First-principles data

- decomposition of adsorbed Zn(C2H5)2 to adsorbed Zn(C2H5) and C2H5 over the rhodium (111) surface with 5.0 preadsorbed C2H5 per square nanometer, slab cell with a surface area of 1.01 nm²: rev-vdW-DF2 (remark: this method missed its lab check on clean surfaces' barriers; the saddle has no imaginary mode on a rigid slab; getting through the layer probably has a higher barrier; the saddle is mainly another motion than the bond's breaking) apparent activation energy relative to the gas-phase reactant -0.39 eV